DFT (PBEsol) run on Ru2MoTi in P4/mmm, biaxial ε∥ = -1.6%, (100) plane (remark: doubtful: the average over energy may be far from the value at the Fermi level itself, and can even change the other way) finished: DOS near EF (about ±0.2 eV) = 0.746 states/eV per atom
DFT-LDA run on In2Pd2AgNi in P3m1 finished: DOS near EF (about ±0.2 eV) = 0.441 states/eV per atom
HLE17 run on Pt6CrP in P4/mmm finished: DOS near EF (about ±0.2 eV) = 0.894 states/eV per atom, electron spin polarization in an energy window around EF = 23.09 %, highest spin moment of any atom = 3.865 μB
vdW-DF run on Ga5As2Sb3 in R3m, biaxial ε∥ = -0.75%, (0001) plane finished: DOS near EF (about ±0.2 eV) = 0.044 states/eV per atom, elastic strain energy = 0.914 meV/atom, half-trace of the in-plane stress tensor (compression negative) = -0.710 GPa
r2SCAN meta-GGA run on Co3Ni3Pt2 in R3m finished: DOS near EF (about ±0.2 eV) = 0.857 states/eV per atom, electron spin polarization in an energy window around EF = -67.33 %, highest spin moment of any atom = 2.150 μB
DFT (PBEsol) run on Au2MgCa2 in Immm finished: DOS near EF (about ±0.2 eV) = 0.530 states/eV per atom, G_Hill = 21.65 GPa, polycrystalline Young's modulus (Hill) = 57.43 GPa, Hill-averaged Poisson ratio = 0.326, longitudinal wave velocity of the polycrystalline aggregate = 3.473 km/s, S-wave velocity of the polycrystalline material = 1.764 km/s
DFT (PBEsol) run on NiO, isolated sheet finished: DOS near EF (about ±0.2 eV) = 0.703 states/eV per atom, electron spin polarization in an energy window around EF = -38.33 %, highest spin moment of any atom = 0.851 μB
GAM run on In3Al2P5 in C2/m, +2.4% biaxial strain in the (001) plane finished: DOS near EF (about ±0.2 eV) = 0.460 states/eV per atom